Calculated properties

We ran rev-vdW-DF2//r²SCAN+rVV10 on the reaction [C5H9O2]* + Ru(tmm)(CO)3 → [C5H9O2]Ru(tmm)(CO)2* + CO (Ru(tmm)(CO)3 = tricarbonyl(trimethylenemethane)ruthenium) at a full inhibitor layer of pivalic acid (bound by tBuCOOH + OH* → C5H9O2* + H2O; 0.7 per nm²) on amorphous SiO$_2$ with a methylated surface, used as a model of SiOCH, having 2.8 Si-CH$_3$ and 1.4 OH per square nanometer (1.45 nm² supercell) (remark: not checked against measurements; an unconfirmed saddle; one patch of a glass that a learned potential made; the slab may have a lower form) and found that its ΔE‡ relative to the separated reactants is 1.72 eV and its ΔE‡ (from the adsorbed state) is 2.21 eV.